Calculations on CaPt2GaGe (I4mm) with PET-OMat-S (machine-learned potential) yield a c11 of 116.0 GPa, a c12 of 54.00 GPa, a c13 of 91.41 GPa, a c33 of 152.6 GPa and a c44 of 41.50 GPa.

With optB88-vdW+U, we obtain for hexagonal chromium diarsenide (CrAs2) (P63/mmc) a c11 of 81.80 GPa, a c12 of 107.7 GPa, a c13 of 53.86 GPa, a c33 of 259.3 GPa and a c44 of 49.69 GPa.

Calculations on Ir4Ga3Ge (P4/mmm) with r2SCAN (remark: doubtful: the cell is unstable against strain in DFT) yield a c11 of 132.9 GPa, a c12 of 400.0 GPa, a c13 of 185.1 GPa, a c33 of 356.4 GPa and a c44 of 62.31 GPa.

With MACE-MPA-0 (machine-learned potential), we obtain for trigonal Hf2Ti2As (P-3m1) a c11 of 105.4 GPa, a c12 of 95.23 GPa, a c13 of 92.39 GPa, a c33 of 156.1 GPa and a c44 of 43.93 GPa.